Calculated properties

DFT-HSE06 run on baddeleyite (ZrO₂), Naᵢ, in the lowest form on its migration path (remark: a rival form or path lies close; not checked against measurements) finished: relaxation volume in charge state +1 with the Fermi level at the valence band maximum = 7.9 Å³, ΔV_rel (q = +1, EF = EC) = 7.3 Å³
DFT-r2SCAN run on Si, Coᵢ–In_Si complex, in its lowest form at each charge finished: relaxation volume ΔV_rel of the 0 charge state = 12.9 Å³, formation energy sensitivity to equibiaxial tensile strain in the (001) plane for the defect with charge 0, ∂E_form/∂ε = -99 meV/%, dE_f/dε for uniaxial stress ∥ [110] (ε > 0 in tension, q = 0, min. over orientations) = -61 meV/%, dE_f/dε for uniaxial stress ∥ [110] (ε > 0 in tension, q = 0, max. over orientations) = -32 meV/%
DFT-r2SCAN run on CoAl (Pm-3m), interstitial C, most stable site, C next to 2 Co and 4 Al (remark: run without spin, though r2SCAN would give the crystal moments; rough, from a coarse k-mesh) finished: defect relaxation volume = 11.3 Å³
DFT-HSE06 run on 4H-SiC, Ptᵢ, in its lowest form at each charge (remark: not checked against measurements) finished: relaxation volume in charge state +2 with the Fermi level at the valence band maximum = 20.8 Å³, ΔV_rel (q = +2, EF = EC) = 21.6 Å³, ∂E^f/∂ε_biax, (001) plane, tensile ε > 0, q = +2, EF = VBM = -606 meV/%, rate of change of the formation energy with uniaxial-stress tensile strain along [100], q = +2, Fermi energy at the valence band edge, lowest value over orientations = -253 meV/%, maximum strain derivative of the defect formation energy over orientations, uniaxial tension along [100], charge state +2, Fermi level at the VBM = -233 meV/%
DFT-r2SCAN run on Ti (P6₃/mmc), H–vacancy complex, H next to 5 Ti (remark: rough, from a coarse k-mesh) finished: defect relaxation volume = -3.4 Å³
DFT-r2SCAN run on indium gallium zinc oxide InGaZnO₄ (P2/m), Sᵢ, with its cations ordered, in the lowest form on its migration path (remark: a rival form or path lies close; not checked against measurements) finished: relaxation volume in charge state +2 with the Fermi level at the valence band maximum = 23.1 Å³, ΔV_rel (q = +2, EF = EC) = 29.4 Å³
DD-r²SCAN run on C (Fd-3m), F on C's site, in its lowest form at each charge finished: relaxation volume in charge state -1 with the Fermi level at the valence band maximum = 7.2 Å³, ΔV_rel (q = -1, EF = EC) = 6.4 Å³, ∂E^f/∂ε_biax, (001) plane, tensile ε > 0, q = -1, EF = VBM = -378 meV/%, rate of change of the formation energy with uniaxial-stress tensile strain along [110], q = -1, Fermi energy at the valence band edge, lowest value over orientations = -242 meV/%, maximum strain derivative of the defect formation energy over orientations, uniaxial tension along [110], charge state -1, Fermi level at the VBM = -132 meV/%
RPBE run on Rh, V_Rh–Au_Rh complex, in the lowest form on its migration path (remark: the same calculation in PBEsol missed its lab check) finished: defect relaxation volume = -1.0 Å³
DFT-HSE06 run on gallium nitride GaN, Ni_Ga, in its lowest form at each charge (remark: not checked against measurements) finished: relaxation volume ΔV_rel of the 0 charge state = -0.7 Å³, formation energy sensitivity to equibiaxial tensile strain in the (001) plane for the defect with charge 0, ∂E_form/∂ε = 15 meV/%, strain derivative of the defect formation energy under uniaxial tension along [100], charge state 0 = 5 meV/%
DFT-HSE06 run on monoclinic HfO2 (P21/c), vacancy of Hf next to a vacancy of O, in its lowest form at each charge (remark: not checked against measurements) finished: relaxation volume in charge state -3 with the Fermi level at the valence band maximum = 6.5 Å³, ΔV_rel (q = -3, EF = EC) = 6.3 Å³
DFT-r2SCAN run on CuAu-I ordered InGaAs₂, V_Ga–V_As complex, an ordered alloy, in its lowest form at each charge (remark: not checked against measurements) finished: relaxation volume in charge state -2 with the Fermi level at the valence band maximum = -28.2 Å³, ΔV_rel (q = -2, EF = EC) = -58.9 Å³, ∂E^f/∂ε_biax, (001) plane, tensile ε > 0, q = -2, EF = VBM = 203 meV/%, lower limit over orientations of the formation energy vs. tensile strain slope, [100] uniaxial stress in the tetragonal setting, charge -2, Fermi energy at the valence band edge = 40 meV/%, strain coefficient of the formation energy (tension positive) for uniaxial loading along [100] of the tetragonal cell with free lateral relaxation, most positive over orientations, charge -2, Fermi level at EV = 160 meV/%
DD-r²SCAN run on bixbyite In2O3 (Ia-3), interstitial O next to interstitial O, in its lowest form at each charge (remark: not checked against measurements) finished: relaxation volume ΔV_rel of the 0 charge state = 15.8 Å³, lower bound over defect orientations of the formation energy change per unit tensile biaxial strain in the (001) plane, defect charge 0 = -200 meV/%, max. slope of formation energy vs. (001) biaxial tensile strain across orientational variants of the defect, charge 0 = -165 meV/%, dE_f/dε for uniaxial stress ∥ [110] (ε > 0 in tension, q = 0, min. over orientations) = -122 meV/%, dE_f/dε for uniaxial stress ∥ [110] (ε > 0 in tension, q = 0, max. over orientations) = -15 meV/%
DFT-PBEsol run on sinoite (Si₂N₂O), Tiᵢ, in the lowest form on its migration path (remark: a rival form or path lies close; not checked against measurements) finished: relaxation volume in charge state +2 with the Fermi level at the valence band maximum = -8.7 Å³, ΔV_rel (q = +2, EF = EC) = 12.0 Å³
DD-r²SCAN run on alpha-Al2O3 (R-3c), Na on Al's site, in its lowest form at each charge (remark: not checked against measurements) finished: relaxation volume ΔV_rel of the 0 charge state = 9.2 Å³
DFT-PBEsol run on Cu (Fm-3m), interstitial H, in the lowest form on its migration path (remark: this method missed its lab check) finished: defect relaxation volume = 2.6 Å³
DFT-HSE06 run on β-Ga₂O₃, Feᵢ, in the lowest form on its migration path (remark: a rival form or path lies close; not checked against measurements) finished: relaxation volume in charge state +2 with the Fermi level at the valence band maximum = 16.2 Å³, ΔV_rel (q = +2, EF = EC) = 31.0 Å³
DD-r²SCAN run on aluminum nitride AlN, Si_Al–Ge_Al complex, in its lowest form at each charge (remark: not checked against measurements) finished: relaxation volume ΔV_rel of the 0 charge state = 4.8 Å³, formation energy sensitivity to equibiaxial tensile strain in the (001) plane for the defect with charge 0, ∂E_form/∂ε = 61 meV/%, dE_f/dε for uniaxial stress ∥ [100] (ε > 0 in tension, q = 0, min. over orientations) = 16 meV/%, dE_f/dε for uniaxial stress ∥ [100] (ε > 0 in tension, q = 0, max. over orientations) = 34 meV/%
DD-r²SCAN run on magnesium oxide MgO, Nb_Mg, in its lowest form at each charge (remark: not checked against measurements) finished: relaxation volume in charge state +3 with the Fermi level at the valence band maximum = 11.4 Å³, ΔV_rel (q = +3, EF = EC) = 42.5 Å³, ∂E^f/∂ε_biax, (001) plane, tensile ε > 0, q = +3, EF = VBM = -180 meV/%, rate of change of formation energy with axial tensile strain, stress applied along [110] only, charge +3, electron chemical potential at the valence band maximum = -84 meV/%
DFT-r2SCAN run on Ni-Al compound NiAl (Pm-3m), Al vacancy at the (112) antiphase boundary, with a shift of 1/2[11-1] finished: V_rel (far from the fault) = -5.3 Å³
DFT-HSE06 run on Ge, Hᵢ–Hᵢ complex, in its lowest form at each charge finished: relaxation volume ΔV_rel of the 0 charge state = 6.2 Å³, lower bound over defect orientations of the formation energy change per unit tensile biaxial strain in the (001) plane, defect charge 0 = -39 meV/%, max. slope of formation energy vs. (001) biaxial tensile strain across orientational variants of the defect, charge 0 = -35 meV/%, dE_f/dε for uniaxial stress ∥ [110] (ε > 0 in tension, q = 0, min. over orientations) = -19 meV/%, dE_f/dε for uniaxial stress ∥ [110] (ε > 0 in tension, q = 0, max. over orientations) = -17 meV/%
DD-r²SCAN run on β-Si₃N₄, Nᵢ, in its lowest form at each charge (remark: not checked against measurements) finished: relaxation volume ΔV_rel of the 0 charge state = 11.3 Å³
DD-r²SCAN run on alpha-quartz SiO₂ (P3₂21), V_O–F_O complex, in its lowest form at each charge (remark: not checked against measurements) finished: relaxation volume in charge state -1 with the Fermi level at the valence band maximum = -13.0 Å³, ΔV_rel (q = -1, EF = EC) = -33.7 Å³, ∂E^f/∂ε_biax, (001) plane, tensile ε > 0, q = -1, EF = VBM = 35 meV/%, rate of change of the formation energy with uniaxial-stress tensile strain along [100], q = -1, Fermi energy at the valence band edge, lowest value over orientations = -10 meV/%, maximum strain derivative of the defect formation energy over orientations, uniaxial tension along [100], charge state -1, Fermi level at the VBM = 45 meV/%
DFT-r2SCAN run on ZrSi2 (Cmcm), interstitial H, most stable site, H next to 2 Si and 2 Zr (remark: rough, from a coarse k-mesh) finished: defect relaxation volume = 3.3 Å³
DFT-r2SCAN run on PdAl (P213), Al on Pd's site paired with interstitial Pd, lowest such form found finished: defect relaxation volume (128-site supercell) = 24.1 Å³